Compound  Symmetry  Functional  Remark  Result
monoclinic Rb2Li2PuTe4  C2/m  r2SCAN+rVV10  -  magnetization M 0.00 Bohr magnetons per atom
K2Ag  P6/mmm  r2SCAN meta-GGA  -  400–700 nm absorption cross section per volume of a sphere in water in the small-particle limit 62 μm²/μm³; 700–1350 nm absorption cross section per volume of a sphere in water in the small-particle limit 15 μm²/μm³
La2MgRh3Ge4  P-4m2  r2SCAN meta-GGA  -  400–700 nm absorption cross section per volume of a sphere in water in the small-particle limit 22 μm²/μm³; 700–1350 nm absorption cross section per volume of a sphere in water in the small-particle limit 6.7 μm²/μm³
rhombohedral NdCoH6  R-3m  HSE06 hybrid DFT  4f levels left out  calculated band-gap energy 2.73 eV
monoclinic K2NaTlBr4  P2/m  r2SCAN+rVV10  -  electric field gradient V_zz at Na 0.115 ×10²¹ V/m²; EFG asymmetry (Na) 0.02; abs(C_Q) for Na 0.289 MHz; highest ν_NQR(Na) 0.144 MHz; electric field gradient V_zz at Tl -2.81 ×10²¹ V/m²; EFG asymmetry (Tl) 0.46
monoclinic C4H16Cd2O15S  C2/c  r2SCAN+rVV10  -  formation energy -1.06 eV atom⁻¹
La3SeS3  R-3  r2SCAN+rVV10  -  5d orbital population per La atom (occupied states) 1.8; 4f orbital population per La atom (occupied states) 0.2; centroid of the occupied La 4f PDOS (E_F = 0) -3.24 eV; 4p orbital population per Se atom (occupied states) 4.5; centroid of the occupied Se 4p PDOS (E_F = 0) -3.61 eV; 3p orbital population per S atom (occupied states) 4.6
trigonal PtCu2Zn3  P-3m1  r2SCAN meta-GGA  -  reflectance (λ = 450 nm) 45 %; reflectance (λ = 550 nm) 74 %; reflectance (λ = 633 nm) 89 %; reflectance (λ = 650 nm) 90 %